First-principles data

AlScInN<sub>3</sub> (C2/m), 57% unlike-species pairs, C2 ordering | vdW-DF-C09 | electron effective mass: 0.25 m0
LaCuOSe (P4/nmm), -0.5% biaxial strain in the (110) plane | PBEsol | electron effective mass: 0.55 m0
CuInW<sub>2</sub>O<sub>8</sub> (P2) | PBEsol (remark: doubtful) | electron effective mass: 2.06 m0
smithsonite (ZnCO3) (R-3c), -3% biaxial strain in the (10-10) plane | PBEsol | electron effective mass: 0.70 m0
moissanite-6H (silicon carbide), uniaxial [0001] strain of +3% | r2SCAN+D3(BJ) (remark: doubtful: the k-points may have missed a band edge, or a crossing of bands) | electron effective mass: 0.64 m0 [expt.: unstrained SiC (6H, P63mc): electron mass 0.69 m_e]
BiAs<sub>3</sub>Se<sub>3</sub>Te<sub>3</sub>, 2D form, cell parameters taken from BiSb<sub>3</sub>Se<sub>3</sub>Te<sub>3</sub> | PBEsol (remark: doubtful: the gap is so narrow that the bands may be inverted) | electron effective mass: 0.09 m0
Ga<sub>2</sub>B<sub>2</sub>N<sub>3</sub>As (Pmm2) | GLLB-SC (remark: doubtful) | electron effective mass: 0.40 m0
ordered Ge<sub>1.5</sub>Si<sub>1.5</sub>N<sub>4</sub> (Imm2), +3% (001) biaxial strain | r2SCAN | electron effective mass: 0.37 m0
MgGeN<sub>2</sub> (magnesium germanium nitride) (R3m) | PBEsol (remark: doubtful: the gap is so narrow that the bands may be inverted) | electron effective mass: 0.10 m0
HfSn<sub>3</sub>O<sub>8</sub> (I-42m), cell parameters taken from HfZr<sub>3</sub>O<sub>8</sub> | PBEsol | electron effective mass: 0.23 m0
TlAuSnF6 (P3m1) | PBE (remark: doubtful) | electron effective mass: 1.84 m0
ordered PbZr<sub>0.5</sub>Ti<sub>0.5</sub>O<sub>3</sub> (Pmm2) | AM05+U | electron effective mass: 0.32 m0